Computed values

[r²SCAN] alpha-Al₂O₃, nearest-neighbor C(O)–Zn(Al) pair, q = +1: Bader charge of O (one atom 1.9 Å from the defect's centre) = -1.37 e, Bader charge of Al (one atom 2.1 Å from the defect's centre) = 2.50 e, Bader charge of O (one atom 2.3 Å from the defect's centre) = -1.41 e, Bader charge of Al (one atom 2.3 Å from the defect's centre) = 2.49 e, Bader charge of O (one atom 2.4 Å from the defect's centre) = -1.65 e, Bader charge of O (one atom 2.5 Å from the defect's centre) = -1.58 e
[r2SCAN on r2SCAN+rVV10 geometries] hydroxylated α-cristobalite SiO₂(101) (single silanols, 4.9 OH/nm²), O atom (in H2IO3Si; bonded to O and Si) of the adsorbed product of the step O-SiH2I* + O3 → O-SiHI(OOOH)* (earlier: SiH2I2 binds at O-H and loses I as HI), adsorbate coverage of 0.61 per nm² (remark: the product may have lower forms): Bader charge of O (ground state) = -0.83 e, Bader charge of O (with the core hole, counting its charge) = -0.47 e, adsorbate's gain of Bader electrons with the core hole (which overstates the charge transfer) = 0.10
[r²SCAN] monoclinic HfO₂ (P2₁/c), nearest-neighbor Sc(Hf)–Cuᵢ pair, q = +2: Bader charge of O (one atom 5.4 Å from the defect's centre) = -1.34 e
[r²SCAN] cubic Y2O3 (Ia-3), Ge on Y's site next to a vacancy of Y, charge -2, on the Y site with 6 O at 2.28 Å and the Y site with 6 O at 2.25 to 2.33 Å: Bader charge of O (one atom 3.1 Å from the defect's centre) = -1.43 e, Bader charge of O (one atom 3.4 Å from the defect's centre) = -1.43 e, Bader charge of O (one atom 3.5 Å from the defect's centre) = -1.38 e, Bader charge of O (one atom 3.8 Å from the defect's centre) = -1.42 e, Bader charge of O (one atom 4.1 Å from the defect's centre) = -1.43 e, Bader charge of O (one atom 4.2 Å from the defect's centre) = -1.42 e
[r2SCAN on r2SCAN+rVV10 geometries] clean β-Ga₂O₃(010) surface, O atom (bonded to C, and to 2 Ga of the surface) of intact adsorbed HCOOH, adsorbate coverage of 0.73 per nm² (remark: the surface is metastable, as it has a lower form; at best metastable, as a reacted form is lower; a bond of the surface opens): Bader charge of O (ground state) = -1.23 e, Bader charge of O (with the core hole, counting its charge) = -0.74 e, adsorbate's gain of Bader electrons with the core hole (which overstates the charge transfer) = 0.39
[r²SCAN] additional O atom in a-TiB₂, single cell, lowest-energy site, Ti neighbors at 1.92, 1.96, 1.99 and 2.12 Å (remark: a learned potential made the glass): Bader charge of O = -1.31 e, rough partial volume of O = 5.4 Å³, largest displacement of a host atom (one of Ti) = 0.19 Å
[r²SCAN] monoclinic ZrO₂ (P2₁/c), nearest-neighbor Cl(O)–Nb(Zr) pair, charge -2, on the O site with 3 Zr at 2.05 to 2.16 Å, atom: O with 3 Zr at 2.04 to 2.28 Å and 1 Nb at 2.23 Å, 2.2 Å from the defect: Bader charge of O (ground state) = -1.33 e, change in the Bader charge of O (from the perfect crystal) = 0.03 e
[r²SCAN] cubic Sc2O3 (Ia-3), Mg on Sc's site next to N on O's site, charge 0, on the Sc site with 6 O at 2.08 to 2.16 Å: Bader charge of O (one atom 3.0 Å from the defect's centre, the higher in value of 2 sorts there) = -1.01 e, Bader charge of O (one atom 3.2 Å from the defect's centre) = -1.38 e, Bader charge of O (one atom 3.5 Å from the defect's centre) = -1.42 e, Bader charge of Sc (one atom 3.6 Å from the defect's centre) = 2.07 e, Bader charge of O (one atom 3.9 Å from the defect's centre) = -1.36 e, Bader charge of O (one atom 4.0 Å from the defect's centre) = -1.36 e